First-principles data

Compound; Space group; Case; Functional; V/N [A^3/atom]
CdHfSi2O7; C2; -2.4% biaxial strain in the (100) plane; DFT (PBEsol); 12